DFT results

Q: What does HISS give for the (100) face of zinc metasilicate (ZnSiO<sub>3</sub>) [#62] (slab thickness = 9.8 Å)?
A: The electron affinity is 2.70 eV.

Task: estimate the HISS result for the (110) face of BaGeP<sub>2</sub> [#122] (slab thickness = 20.3 Å).
Answer: electron affinity 2.68 eV